Within SOGGA11, F1 N1 S1 (space group P-42_1c) (at 3 gigapascals) is found to have an energy at which optical absorption first reaches 10 per micrometre of 4.394 eV, a reflectance (589 nm) of 11.74 %, a refractive index at 589 nm of 2.042, a 589 nm extinction coefficient of 0.000, a refractive index at 193 nm of 1.737 and a 193 nm extinction coefficient of 1.153. SrMgO4 (space group C2) (+0.5% biaxial strain in the (100) plane) was studied in GGA-PBEsol, where its energy at which optical absorption first reaches 10 per micrometre equals 3.489 eV, its reflectance (589 nm) equals 10.85 %, its refractive index at 589 nm equals 1.982, its 589 nm extinction coefficient equals 0.000, its refractive index at 193 nm equals 2.220 and its 193 nm extinction coefficient equals 0.185. CH6N3O4Re (space group P-1) (at 6 GPa) was studied in rVV10, where its energy at which optical absorption first reaches 10 per micrometre equals 3.901 eV, its reflectance (589 nm) equals 14.34 %, its refractive index at 589 nm equals 2.219, its 589 nm extinction coefficient equals 0.000, its refractive index at 193 nm equals 2.081 and its 193 nm extinction coefficient equals 1.079. Within RS-DDH, Cu1 F1 Se1 Sr1 (space group P4/nmm) (+1.5% (001) biaxial strain) is found to have an energy at which optical absorption first reaches 10 per micrometre of 3.541 eV, a reflectance (589 nm) of 17.02 %, a refractive index at 589 nm of 2.405, a 589 nm extinction coefficient of 0.000, a refractive index at 193 nm of 2.149 and a 193 nm extinction coefficient of 1.188. Within HSE06 hybrid DFT, Al1 F14 In2 Sc3 (space group Imm2) is found to have an energy at which optical absorption first reaches 10 per micrometre of 5.652 eV, a reflectance (589 nm) of 6.164 %, a refractive index at 589 nm of 1.661, a 589 nm extinction coefficient of 0.000, a refractive index at 193 nm of 2.200 and a 193 nm extinction coefficient of 0.709. Within PBEsol0, Hf1 S2 Se4 Zr2 (space group P3m1) is found to have an energy at which optical absorption first reaches 10 per micrometre of 2.658 eV, a reflectance (589 nm) of 28.81 %, a refractive index at 589 nm of 3.317, a 589 nm extinction coefficient of 0.000, a refractive index at 193 nm of 2.603 and a 193 nm extinction coefficient of 1.749. H2 S1 Sr2 (space group P-3m1) (sheared by +6.75% between the [1-100] and [0001] axes) was studied in WC, where its energy at which optical absorption first reaches 10 per micrometre equals 3.120 eV, its reflectance (589 nm) equals 15.48 %, its refractive index at 589 nm equals 2.297, its 589 nm extinction coefficient equals 0.000, its refractive index at 193 nm equals 1.992 and its 193 nm extinction coefficient equals 1.487. K5H4Cl (space group R-3m) was studied in r2SCAN meta-GGA, where its energy at which optical absorption first reaches 10 per micrometre equals 4.156 eV, its reflectance (589 nm) equals 6.072 %, its refractive index at 589 nm equals 1.654, its 589 nm extinction coefficient equals 0.000, its refractive index at 193 nm equals 1.036 and its 193 nm extinction coefficient equals 0.598. lutetium sesquitelluride (space group R-3m) was studied in PBE0, where its energy at which optical absorption first reaches 10 per micrometre equals 3.194 eV, its reflectance (589 nm) equals 23.26 %, its refractive index at 589 nm equals 2.863, its 589 nm extinction coefficient equals 0.000, its refractive index at 193 nm equals 2.012 and its 193 nm extinction coefficient equals 1.970. Within HSE06 hybrid DFT, As1 Li1 S1 Se1 (space group Cm) (-0.5% (100) biaxial strain) is found to have an energy at which optical absorption first reaches 10 per micrometre of 0.955 eV, a reflectance (589 nm) of 42.39 %, a refractive index at 589 nm of 3.431, a 589 nm extinction coefficient of 2.047, a refractive index at 193 nm of 2.424 and a 193 nm extinction coefficient of 1.462. Ag3 Na3 Sb2 (space group R-3m) was studied in GW (G₀W₀@r2SCAN), where its energy at which optical absorption first reaches 10 per micrometre equals 1.274 eV, its reflectance (589 nm) equals 49.70 %, its refractive index at 589 nm equals 4.420, its 589 nm extinction coefficient equals 2.403, its refractive index at 193 nm equals 0.912 and its 193 nm extinction coefficient equals 1.616. LaAlO3 (space group Pm-3m) (on the lattice of LaGaO3) was studied in GGA-PBEsol, where its energy at which optical absorption first reaches 10 per micrometre equals 4.337 eV, its reflectance (589 nm) equals 15.51 %, its refractive index at 589 nm equals 2.300, its 589 nm extinction coefficient equals 0.000, its refractive index at 193 nm equals 2.887 and its 193 nm extinction coefficient equals 0.895. Measurements on unstrained LaAlO3 (R-3c) find a refractive index of 2 (single crystal, at 611 nm). Zn8S5Se2Te (space group P3m1) (-0.75% biaxial strain in the (0001) plane) was studied in GGA-PBEsol, where its energy at which optical absorption first reaches 10 per micrometre equals 3.027 eV, its reflectance (589 nm) equals 24.47 %, its refractive index at 589 nm equals 2.952, its 589 nm extinction coefficient equals 0.128, its refractive index at 193 nm equals 1.978 and its 193 nm extinction coefficient equals 2.303. Ba4Al2Ge2AsP (space group Pm) was studied in r2SCANh, where its energy at which optical absorption first reaches 10 per micrometre equals 1.253 eV and its 193 nm extinction coefficient equals 1.837. 2H-tungsten(IV) telluride (+1.5% [11-20] uniaxial strain) was studied in r2SCAN+rVV10 (remark: doubtful), where its energy at which optical absorption first reaches 10 per micrometre equals 1.413 eV. Within GGA-PBEsol, FeSi-type RuGe (+1.5% [001] uniaxial strain) is found to have an energy at which optical absorption first reaches 10 per micrometre of 0.311 eV, a reflectance (589 nm) of 53.08 %, a refractive index at 589 nm of 4.312, a 589 nm extinction coefficient of 2.922, a refractive index at 193 nm of 2.329 and a 193 nm extinction coefficient of 2.922. Ni2GeO4 (space group Fd-3m) (at 7.5 GPa) was studied in DD-r2SCANH, where its energy at which optical absorption first reaches 10 per micrometre equals 4.395 eV, its reflectance (589 nm) equals 11.55 %, its refractive index at 589 nm equals 2.029, its 589 nm extinction coefficient equals 0.000, its refractive index at 193 nm equals 2.489 and its 193 nm extinction coefficient equals 0.311. Ga7P2As3Sb2 (space group Cm) (at 0.5 GPa) was studied in r2SCAN meta-GGA, where its energy at which optical absorption first reaches 10 per micrometre equals 2.103 eV, its reflectance (589 nm) equals 38.72 %, its refractive index at 589 nm equals 4.239, its 589 nm extinction coefficient equals 0.470, its refractive index at 193 nm equals 1.212 and its 193 nm extinction coefficient equals 2.665. bismuth(III) fluoride (space group Cmcm) was studied in evGW@r2SCAN, where its energy at which optical absorption first reaches 10 per micrometre equals 8.362 eV, its reflectance (589 nm) equals 7.073 %, its refractive index at 589 nm equals 1.725, its 589 nm extinction coefficient equals 0.000, its refractive index at 193 nm equals 1.958 and its 193 nm extinction coefficient equals 0.000. Experimentally, BiF3 (cubic, Fm-3m) has a refractive index of 1.74 (at 589 nm). Within HSE06 hybrid DFT, akimotoite (magnesium metasilicate) (space group R-3) (+1.5% (11-20) biaxial strain) is found to have an energy at which optical absorption first reaches 10 per micrometre of 8.589 eV, a reflectance (589 nm) of 6.167 %, a refractive index at 589 nm of 1.661, a 589 nm extinction coefficient of 0.000, a refractive index at 193 nm of 1.784 and a 193 nm extinction coefficient of 0.000. Experiment gives unstrained MgSiO3 (clinoenstatite) a refractive index of 1.66 (at 589 nm, single listed index). Within GGA-PBEsol, Cs2SnH5F (space group I4mm) is found to have an energy at which optical absorption first reaches 10 per micrometre of 4.303 eV, a reflectance (589 nm) of 10.14 %, a refractive index at 589 nm of 1.935, a 589 nm extinction coefficient of 0.000, a refractive index at 193 nm of 1.774 and a 193 nm extinction coefficient of 1.158. Within r2SCAN meta-GGA, Ag1 B1 Ge1 O4 (space group I-4) is found to have an energy at which optical absorption first reaches 10 per micrometre of 4.931 eV, a reflectance (589 nm) of 8.921 %, a refractive index at 589 nm of 1.852, a 589 nm extinction coefficient of 0.000, a refractive index at 193 nm of 1.950 and a 193 nm extinction coefficient of 0.343. Within DD-RSH-CAM, Cl4 Fr1 K2 Rb1 (space group P2/m) (cell parameters taken from CsRbK2Cl4) is found to have an energy at which optical absorption first reaches 10 per micrometre of 8.950 eV, a reflectance (589 nm) of 3.947 %, a refractive index at 589 nm of 1.496, a 589 nm extinction coefficient of 0.000, a refractive index at 193 nm of 1.603 and a 193 nm extinction coefficient of 0.000. Within DD-r2SCANH, Cl4 Cs2 I2 Sn1 (space group I4/mmm) is found to have an energy at which optical absorption first reaches 10 per micrometre of 4.591 eV, a reflectance (589 nm) of 8.034 %, a refractive index at 589 nm of 1.791, a 589 nm extinction coefficient of 0.000, a refractive index at 193 nm of 1.990 and a 193 nm extinction coefficient of 0.041.